First-principles data

CuGaTeS (space group I212121), temperature: 300 by derived from AMSET without the carriers' screening of phonons (r2SCAN's bands fitted to HSE06's, with spin-orbit coupling), and from the phonons' Boltzmann equation (r2SCAN+rVV10) → peak figure of merit with holes at 600 K for the lattice scaled from 300 K 0.316
(10-10)-oriented MgAg5 surface (space group P-62m) by DFT (r2SCAN) → work function 4.10 eV
BiScO4 (space group I41md) by r2SCANh, of the electrons alone, at long wavelengths → birefringence 0.084, refractive index 2.228
CsGaS2-mC16 by hybrid DFT (HSE06) → calculated least direct gap 4.30 eV
CdSnAsP (space group I212121), temperature: 300, mass of: Sn, mass: 72.6 by Boltzmann equation in r2SCAN, with Sn's mass set to 72.6 → mean lattice thermal conductivity at 300 K by the Boltzmann equation in r2SCAN, with one element's mass changed 8.24 W/(m K), lattice thermal conductivity in its best direction at 300 K by the Boltzmann equation in r2SCAN, with one element's mass changed 8.43 W/(m K), lattice thermal conductivity in its worst direction at 300 K by the Boltzmann equation in r2SCAN, with one element's mass changed 8.05 W/(m K), ratio of the best direction's lattice thermal conductivity to the worst's at 300 K by the Boltzmann equation in r2SCAN, with one element's mass changed 1.05, mean lattice thermal conductivity with one isotope of each element at 300 K by the Boltzmann equation in r2SCAN, with one element's mass changed 8.37 W/(m K), mean width of the phonons, as a share of their frequency, at 300 K by the Boltzmann equation in r2SCAN, with one element's mass changed 1.11 %
Ca2Mn3O8 (space group C2/m) by r2SCAN+U (remark: without scattering by spins) → lattice thermal conductivity along a at 300 K by the Boltzmann equation in r2SCAN+U 13.18 W/(m K), lattice thermal conductivity along b at 300 K by the Boltzmann equation in r2SCAN+U 18.69 W/(m K), lattice thermal conductivity along c at 300 K by the Boltzmann equation in r2SCAN+U 21.16 W/(m K), lattice thermal conductivity in its best direction at 300 K by the Boltzmann equation in r2SCAN+U 21.18 W/(m K), mean lattice thermal conductivity with one isotope of each element at 300 K by the Boltzmann equation in r2SCAN+U 17.59 W/(m K)
Sc6S5 (space group C2/m) by DFT (r2SCAN) → net magnetic moment 0.00 μB/atom
Sc4ZrN4 (space group R-3m), spin-orbit: if heavy by isotropic Eliashberg theory in r2SCAN → superconducting temperature by isotropic Eliashberg theory in r2SCAN, with any correction for spin-orbit coupling 1.2 K
hexagonal close-packed Zn by r2SCAN+rVV10 → bulk modulus 88 GPa; vs lab value: bulk modulus = 59.8 GPa (300 K)
KCd2Br5 (space group P21/m) by DFT (r2SCAN) → electronic permittivity 3.26
Al2TeSe2 (space group Cc) by r2SCAN+rVV10 → volume 26.9 Å³/atom
MgGa2SnN4 (space group Pmn21) by a calculation of effective masses (r2SCAN on HSE06's structure, without spin-orbit coupling) → density-of-states mass of the electrons 0.18 mₑ, density-of-states mass of the holes 2.04 mₑ, mean hole mass 1.53 mₑ, electrons' least distance to the next band, among the states near their edge 2.41 eV, electron mass in the lightest direction 0.18 mₑ, electron mass in the heaviest direction 0.19 mₑ